CsLiSnBr4Cl2 (C2), -3% biaxial strain in the (001) plane, other dimensions held by HSE06 => computed band gap 3.5 eV
Cu2Al2TeSeS2 (P1) by HISS => computed band gap 2.9 eV
K2CdSnBi2 (P3m1) by HISS => computed band gap 0.0 eV
intermetallic Sr2IrNi2 (Immm) by LAK => computed band gap 0.0 eV
intermetallic RuPdZn2 (P4/mmm) by MS-B86bl => computed band gap 0.0 eV
tantalum bismuth vanadium oxide TaBiV2O10 (Amm2), on the lattice of TaNbV2O10 by DD-PBE0+SOC => computed band gap 2.8 eV
francium lutetium selenide FrLuSe2 (R-3m) by HSE06 => computed band gap 2.6 eV
ordered Mg0.75Zn0.25O (P4/mmm), -4.5% uniaxial strain along [100], other dimensions held by PBEsol => computed band gap 2.7 eV
CsCl-type RhZn by HSE06 => computed band gap 0.0 eV
Cs2Ga2As2O (C2/m), +6.75% shear strain between [100] and [010] by PBE0 => computed band gap 2.3 eV
HgCN2 (P21/c), +1.5% biaxial strain in the (010) plane by vdW-DF-cx => computed band gap 2.0 eV
MgZnSeS (P1), +2.4% biaxial strain in the (001) plane, other dimensions held by LDA => computed band gap 1.5 eV